{"formula": "Sr4Sm4Ga3AlO16", "sg": "P-1", "xc": "rev-vdW-DF2", "remark": "4f levels left out", "calculated energy gap [eV]": 4.0}
{"formula": "Hf2TiN3", "sg": "I4/mmm", "xc": "r²SCAN", "calculated energy gap [eV]": 0.0}
{"formula": "MnLa2N3", "sg": "Immm", "xc": "r2SCAN+rVV10", "atomic volume [Å3/atom]": 15}
{"formula": "(310)-oriented Ni8Y3 surface", "sg": "Im-3m", "xc": "r²SCAN", "surface formation energy [J/m^2]": 1.7}